Computed values

PET-MAD-S 1.6 (machine-learned potential) predicts that MoW3 (space group Fm-3m) ((001) plane strained biaxially by -1%) has an energy relative to the unstrained cell of 4.556 meV/atom and a mean in-plane stress, positive in tension of -4.570 GPa.